Simulation summary

| compound | system | method | bond length from Ni to the ligand's carboxyl O [Å] | shortest bond length from Ni to water [Å] | longest bond length from Ni to water [Å] |
|---|---|---|---|---|---|
| [Ni(CHO₂)(H₂O)₅]⁺(aq) | octahedral, triplet, ligand bound by 1 carboxyl O; ligand, in any protonation state: formate | B3LYP-D4/C-PCM with no outer waters | 2.044 | 2.076 | 2.104 |